Computed values

monoclinic ordered InSe1.25S0.75 (Cm, monoclinic) by r2SCAN+D3(BJ) (remark: doubtful) → hole mass (harmonic mean over directions) 0.572 m_e
rhombohedral MgAlGaHfO6 (R3, rhombohedral) by r2SCAN-L (remark: doubtful) → hole mass (harmonic mean over directions) 2.940 m_e
monoclinic Ba2AlSiP (P21/m, monoclinic) by DFT-r2SCAN → hole mass (harmonic mean over directions) 0.306 m_e
Al3GaS4F4 (P3m1) by PBEsol+D3(BJ) → hole mass (harmonic mean over directions) 1.970 m_e
rhombohedral HfZr2S3Se3 (R3, rhombohedral) by OFR2 → hole mass (harmonic mean over directions) 0.323 m_e
Cu4InGaAl2S8 (Amm2) by HLE16 → hole mass (harmonic mean over directions) 0.848 m_e, median energy of the optical transitions 6.948 eV
rhombohedral CaMgP2Se6 (R3, rhombohedral), two-dimensional (2D) nanosheet, 4-layer slab by MGGAC → hole mass (harmonic mean over directions) 0.969 m_e
Cs2Ca2H2Cl3F (Fmmm) by DFT-r2SCAN → hole mass (harmonic mean over directions) 1.110 m_e, shear modulus (Hill average) 18.50 GPa, Young's modulus (Hill average) 45.97 GPa, Poisson's ratio (Hill average) 0.243, longitudinal speed of sound in a polycrystal 4.199 km/s, transverse speed of sound in a polycrystal 2.448 km/s
trigonal RbNiInCl6 (P312, trigonal) by DFT-r2SCAN (remark: doubtful) → hole mass (harmonic mean over directions) 3.565 m_e
monoclinic Pb4SnS5 (C2/m, monoclinic) by HISS+SOC (remark: doubtful) → hole mass (harmonic mean over directions) 0.076 m_e
rhombohedral Ag3PO3 (R3c, rhombohedral) by DFT-r2SCAN → hole mass (harmonic mean over directions) 0.591 m_e
triclinic ordered In0.5Ga2Al0.5AsN2 (P1, triclinic) by DFT-PBEsol → hole mass (harmonic mean over directions) 0.891 m_e, energy of mixing from InGa4AlN6 and InGa4AlAs6 in the P3 structure 119.1 meV/atom